We ran r²SCAN on Eu2TiF8 [C2/m] and found that its electrons per atom (filled shells, Eu 5d) is 0.7, its band centre from the Fermi level (filled shells, Eu 5d) is -6.73 eV, its electrons per atom (filled shells, Eu 4f) is 6.6, its band centre from the Fermi level (filled shells, Eu 4f) is -0.56 eV, its electrons per atom (filled shells, Ti 3d) is 1.9 and its band centre from the Fermi level (filled shells, Ti 3d) is -4.88 eV.
When Rb2KAlCl6 [Fm-3m] is calculated with r2SCAN+rVV10, the electrons per atom (filled shells, Rb 4p) is 6.0, the band centre from the valence band top (filled shells, Rb 4p) is -8.91 eV, the electrons per atom (filled shells, K 3p) is 6.0, the band centre from the valence band top (filled shells, K 3p) is -11.21 eV, the electrons per atom (filled shells, Al 3p) is 1.6 and the electrons per atom (filled shells, Cl 3p) is 5.6.
When MnMoO3(SeO3)·H2O [P-1] is calculated with r2SCAN+U, the electrons per atom (filled shells, Mn 3d) is 5.1, the band centre from the valence band top (filled shells, Mn 3d) is -2.42 eV, the electrons per atom (filled shells, Mo 4d) is 3.3, the band centre from the valence band top (filled shells, Mo 4d) is -5.58 eV, the electrons per atom (filled shells, H 1s) is 0.3 and the band centre from the valence band top (filled shells, H 1s) is -8.27 eV.
We ran r²SCAN on Mn2NiIr9 [P4/mmm] and found that its electrons per atom (filled shells, Mn 3d) is 5.6, its band centre from the Fermi level (filled shells, Mn 3d) is -3.03 eV, its electrons per atom (filled shells, Ni 3d) is 8.7, its band centre from the Fermi level (filled shells, Ni 3d) is -2.61 eV, its electrons per atom (filled shells, Ir 5d) is 7.9 and its band centre from the Fermi level (filled shells, Ir 5d) is -3.66 eV.
We ran r2SCAN+rVV10 on KAuThTe3 [Cmcm] and found that its electrons per atom (filled shells, K 3p) is 6.0, its band centre from the valence band top (filled shells, K 3p) is -14.18 eV, its electrons per atom (filled shells, Au 5d) is 9.7, its band centre from the valence band top (filled shells, Au 5d) is -4.03 eV, its electrons per atom (filled shells, Th 6d) is 2.5 and its electrons per atom (filled shells, Th 5f) is 0.6.
When Ba2MgGa3Sn4 [P-4m2] is calculated with r²SCAN, the electrons per atom (filled shells, Ba 5p) is 6.0, the band centre from the Fermi level (filled shells, Ba 5p) is -14.40 eV, the electrons per atom (filled shells, Ga 4s) is 1.3, the band centre from the Fermi level (filled shells, Ga 4s) is -6.53 eV, the electrons per atom (filled shells, Ga 4p) is 2.3 and the band centre from the Fermi level (filled shells, Ga 4p) is -3.67 eV.
We ran r2SCAN+U on ZnFeGe2O6 [C2/c] and found that its electrons per atom (filled shells, Ge 4p) is 1.0, its band centre from the valence band top (filled shells, Ge 4p) is -6.43 eV, its electrons per atom (filled shells, O 2p) is 5.1 and its band centre from the valence band top (filled shells, O 2p) is -4.78 eV.
We ran r²SCAN on CsNa3P4O12·4H2O [Imm2] and found that its electrons per atom (filled shells, O 2p) is 5.0 and its band centre from the valence band top (filled shells, O 2p) is -2.49 eV.
We ran r2SCAN+rVV10 on AgInAs2Se6 [P-31c] and found that its electrons per atom (filled shells, Ag 4d) is 9.9, its band centre from the valence band top (filled shells, Ag 4d) is -3.05 eV, its electrons per atom (filled shells, In 5s) is 1.0, its band centre from the valence band top (filled shells, In 5s) is -6.14 eV, its electrons per atom (filled shells, In 5p) is 1.6 and its electrons per atom (filled shells, As 4s) is 1.5.
We ran r2SCAN+rVV10 on Cu2ZnSnTe3Se [Cm] and found that its electrons per atom (filled shells, Sn 5p) is 2.2, its electrons per atom (filled shells, Te 5s) is 1.8, its band centre from the Fermi level (filled shells, Te 5s) is -11.87 eV, its electrons per atom (filled shells, Te 5p) is 4.6, its band centre from the Fermi level (filled shells, Te 5p) is -3.33 eV and its electrons per atom (filled shells, Se 4p) is 4.8.
We ran r²SCAN on Sc2Zn16Ga [R3m] and found that its electrons per atom (filled shells, Sc 3d) is 2.4, its band centre from the Fermi level (filled shells, Sc 3d) is -1.73 eV, its electrons per atom (filled shells, Zn 3d) is 10, its band centre from the Fermi level (filled shells, Zn 3d) is -8.01 eV, its electrons per atom (filled shells, Ga 4s) is 1.6 and its band centre from the Fermi level (filled shells, Ga 4s) is -6.85 eV.
When KNa3MoO5 [C2/m] is calculated with r²SCAN, the electrons per atom (filled shells, K 3p) is 6.0, the band centre from the valence band top (filled shells, K 3p) is -11.88 eV, the electrons per atom (filled shells, Mo 4d) is 3.4, the band centre from the valence band top (filled shells, Mo 4d) is -3.82 eV, the electrons per atom (filled shells, O 2p) is 5.0 and the band centre from the valence band top (filled shells, O 2p) is -1.76 eV.
When La2MgPt3Ga4 [P-4m2] is calculated with r²SCAN, the electrons per atom (filled shells, Ga 4s) is 1.2, the band centre from the Fermi level (filled shells, Ga 4s) is -6.57 eV, the electrons per atom (filled shells, Ga 4p) is 2.3 and the band centre from the Fermi level (filled shells, Ga 4p) is -2.76 eV.
When Sc6PoO12 [R-3] is calculated with r²SCAN, the electrons per atom (filled shells, Sc 3d) is 1.2, the band centre from the valence band top (filled shells, Sc 3d) is -2.29 eV, the electrons per atom (filled shells, Po 6p) is 1.3, the band centre from the valence band top (filled shells, Po 6p) is -4.85 eV, the electrons per atom (filled shells, O 2p) is 5.0 and the band centre from the valence band top (filled shells, O 2p) is -1.88 eV.
When TlInO3 [R-3] is calculated with r²SCAN, the electrons per atom (filled shells, In 5p) is 0.7, the band centre from the valence band top (filled shells, In 5p) is -2.60 eV, the electrons per atom (filled shells, O 2p) is 4.9 and the band centre from the valence band top (filled shells, O 2p) is -1.76 eV.
We ran r2SCAN+rVV10 on Ba2CuSb3 [Fmmm] and found that its electrons per atom (filled shells, Ba 5p) is 6.0, its band centre from the Fermi level (filled shells, Ba 5p) is -13.83 eV, its electrons per atom (filled shells, Cu 3d) is 9.8, its band centre from the Fermi level (filled shells, Cu 3d) is -3.09 eV, its electrons per atom (filled shells, Sb 5s) is 1.8 and its band centre from the Fermi level (filled shells, Sb 5s) is -9.27 eV.
When Y4ZrRh3 [I4/mcm] is calculated with r²SCAN, the electrons per atom (filled shells, Y 4d) is 2.0, the band centre from the Fermi level (filled shells, Y 4d) is -2.24 eV, the electrons per atom (filled shells, Zr 4d) is 3.0, the band centre from the Fermi level (filled shells, Zr 4d) is -2.20 eV, the electrons per atom (filled shells, Rh 4d) is 8.4 and the band centre from the Fermi level (filled shells, Rh 4d) is -2.73 eV.
When WMnP [P21/m] is calculated with r²SCAN, the electrons per atom (filled shells, W 5d) is 5.2, the band centre from the Fermi level (filled shells, W 5d) is -3.55 eV, the electrons per atom (filled shells, Mn 3d) is 5.9, the band centre from the Fermi level (filled shells, Mn 3d) is -2.63 eV, the electrons per atom (filled shells, P 3p) is 3.6 and the band centre from the Fermi level (filled shells, P 3p) is -6.20 eV.
We ran r²SCAN on La2MgPt4Sn3 [P-4m2] and found that its electrons per atom (filled shells, La 5d) is 2.1, its band centre from the Fermi level (filled shells, La 5d) is -2.39 eV, its electrons per atom (filled shells, La 4f) is 0.2, its band centre from the Fermi level (filled shells, La 4f) is -1.88 eV, its electrons per atom (filled shells, Pt 5d) is 9.1 and its band centre from the Fermi level (filled shells, Pt 5d) is -3.40 eV.
We ran r2SCAN+rVV10 on Tb7IrBr12 [R-3] and found that its electrons per atom (filled shells, Tb 5d) is 1.8, its band centre from the valence band top (filled shells, Tb 5d) is -3.37 eV, its electrons per atom (filled shells, Ir 5d) is 7.7, its band centre from the valence band top (filled shells, Ir 5d) is -3.08 eV, its electrons per atom (filled shells, Br 4p) is 5.4 and its band centre from the valence band top (filled shells, Br 4p) is -5.39 eV.
When KGe2SbBr8 [P-1] is calculated with r2SCAN+rVV10, the electrons per atom (filled shells, K 3p) is 6.0, the band centre from the valence band top (filled shells, K 3p) is -12.86 eV, the electrons per atom (filled shells, Ge 4s) is 1.9, the band centre from the valence band top (filled shells, Ge 4s) is -6.47 eV, the electrons per atom (filled shells, Ge 4p) is 1.7 and the electrons per atom (filled shells, Sb 5s) is 2.0.
We ran r²SCAN on ordered In0.75Ga0.25 [Pmmn] and found that its electrons per atom (filled shells, Ga 4p) is 2.0 and its band centre from the Fermi level (filled shells, Ga 4p) is -3.36 eV.
We ran r²SCAN on CoRhAs [Pnma] and found that its electrons per atom (filled shells, As 4p) is 3.5 and its band centre from the Fermi level (filled shells, As 4p) is -5.61 eV.
When La2FeO5 [Pnma] is calculated with r2SCAN+U, the electrons per atom (filled shells, O 2p) is 4.8 and the band centre from the Fermi level (filled shells, O 2p) is -1.92 eV.
We ran r2SCAN+rVV10 on LiTlTcCl6 [P-31c] and found that its electrons per atom (filled shells, Tl 6s) is 2.0, its band centre from the valence band top (filled shells, Tl 6s) is -2.99 eV, its electrons per atom (filled shells, Tl 6p) is 0.7, its electrons per atom (filled shells, Tc 4d) is 5.1, its band centre from the valence band top (filled shells, Tc 4d) is -2.97 eV and its electrons per atom (filled shells, Cl 3p) is 5.4.
When LaPd2PtP [P4/nmm] is calculated with r²SCAN, the electrons per atom (filled shells, Pt 5d) is 8.9, the band centre from the Fermi level (filled shells, Pt 5d) is -3.74 eV, the electrons per atom (filled shells, P 3p) is 3.6 and the band centre from the Fermi level (filled shells, P 3p) is -4.52 eV.
We ran r²SCAN on AgMnOSe [P4/nmm] and found that its electrons per atom (filled shells, Se 4p) is 4.8 and its band centre from the Fermi level (filled shells, Se 4p) is -2.68 eV.
We ran r²SCAN on Co4InGe6 [I-42m] and found that its electrons per atom (filled shells, Co 3d) is 8.0, its band centre from the Fermi level (filled shells, Co 3d) is -2.28 eV, its electrons per atom (filled shells, In 5s) is 1.1, its band centre from the Fermi level (filled shells, In 5s) is -6.03 eV, its electrons per atom (filled shells, In 5p) is 1.9 and its band centre from the Fermi level (filled shells, In 5p) is -5.41 eV.
We ran r²SCAN on ordered Sc3In1.5Ga0.5 [P21/m] and found that its electrons per atom (filled shells, Ga 4s) is 1.3, its band centre from the Fermi level (filled shells, Ga 4s) is -6.49 eV, its electrons per atom (filled shells, Ga 4p) is 2.7 and its band centre from the Fermi level (filled shells, Ga 4p) is -2.07 eV.
We ran r2SCAN+U on SrLaNiRuO6 [Pc] and found that its electrons per atom (filled shells, La 5d) is 1.1, its band centre from the valence band top (filled shells, La 5d) is -3.23 eV, its electrons per atom (filled shells, La 4f) is 0.2, its band centre from the valence band top (filled shells, La 4f) is -2.23 eV, its electrons per atom (filled shells, Ni 3d) is 8.2 and its band centre from the valence band top (filled shells, Ni 3d) is -3.03 eV.
We ran r²SCAN on Y2RhAuAl4 [Amm2] and found that its electrons per atom (filled shells, Y 4d) is 2.1, its band centre from the Fermi level (filled shells, Y 4d) is -2.30 eV, its electrons per atom (filled shells, Rh 4d) is 8.5, its band centre from the Fermi level (filled shells, Rh 4d) is -2.73 eV, its electrons per atom (filled shells, Au 5d) is 9.5 and its band centre from the Fermi level (filled shells, Au 5d) is -5.95 eV.
When LuFe5P3 [Pnma] is calculated with r²SCAN, the electrons per atom (filled shells, Lu 5d) is 2.6, the electrons per atom (filled shells, Lu 4f) is 14, the band centre from the Fermi level (filled shells, Lu 4f) is -5.00 eV, the electrons per atom (filled shells, Fe 3d) is 6.8, the band centre from the Fermi level (filled shells, Fe 3d) is -3.04 eV and the electrons per atom (filled shells, P 3p) is 3.9.